Computed values

Task: estimate the PBEsol ΔSCF on r2SCAN+rVV10 geometries result for a C atom (bonded to 2 H and C, and to O of the surface) of intact adsorbed C2H4 on (0001) face of wurtzite-structure ZnO after hydroxylation, carrying 5.6 OH bridges per nm² (areal coverage of 0.92 per square nanometer) (remark: not checked against measurements; the slab has an unscreened polarization field; a bond of the surface opens).
Answer: core-level C 1s binding-energy shift (relative to C bonded to 2 H and C in gaseous C2H4) -1.48 eV

Q: What does PBEsol ΔSCF on r2SCAN+rVV10 geometries give for a C atom (bonded to 2 O and C) of intact adsorbed EtCOOH on bare Co(0001) slab (areal coverage of 1.19 per square nanometer) (remark: not checked against measurements)?
A: The core-level C 1s binding-energy shift (relative to C bonded to 2 O and C in gaseous EtCOOH, after adding the adsorbate-free surface's work function) is -2.32 eV.